DFT results

- decomposition of surface-bound CO₂ to surface-bound CO and O on Ir(211) already carrying 9.1 O adatoms per nm², surface cell area 1.09 nm²: rev-vdW-DF2 (remark: this method missed its lab check on clean surfaces' barriers; the layer has a lower arrangement that the search missed; the layer rearranges into a higher form than its reference, and a lower one may exist; the search may have missed a lower arrangement of the layer; it binds differently on the clean surface) energy of the transition state less that on the clean surface, both relative to the gas 1.21 eV
- CH₃OH* → CH₂OH* + H*, Rh(111), 2.5 Me-amd nm⁻² precoverage, 1.57 nm² cell, Me-amd: N,N'-dimethylacetamidinate: optB88-vdW//rev-vdW-DF2 (remark: the same calculation in rev-vdW-DF2 missed its lab check on clean surfaces' barriers; it binds differently on the clean surface; the clean surface's cell may differ in width) energy of the transition state less that on the clean surface, both relative to the gas -0.01 eV
- the reaction Ru(PhEt)(chd)* + O* → Ru(cyclo[C(CH2CH2)CHCHCHCHCH])(chd)* + OH* on Ru(10-15) precovered with 5.9 O per nm², 1.69 nm² cell, PhEt: ethylbenzene, chd: 1,3-cyclohexadiene: r2SCAN+rVV10//rev-vdW-DF2 (remark: the same calculation in rev-vdW-DF2 missed its lab check on clean surfaces' barriers; the barrier may be far too high, as the path may not begin at the reactant's lowest pose; the layer rearranges into a higher form than its reference, and a lower one may exist; the search may have missed a lower arrangement of the layer; the clean surface was searched harder than the layer; the clean surface's cell may differ in width) energy of the transition state less that on the clean surface, both relative to the gas 3.89 eV
- the reaction Mo((CH3)3CN)2(N(CH3)2)2* → Mo((CH3)3CN)2(N(CH3)2)* + N(CH3)2* on Mo(110) precovered with 5.7 CH3 per nm², 1.75 nm² cell: optB88-vdW//rev-vdW-DF2 (remark: the same calculation in rev-vdW-DF2 missed its lab check on clean surfaces' barriers; the saddle has no imaginary mode on a rigid slab; getting through the layer probably has a higher barrier; it binds differently on the clean surface) energy of the transition state less that on the clean surface, both relative to the gas 3.46 eV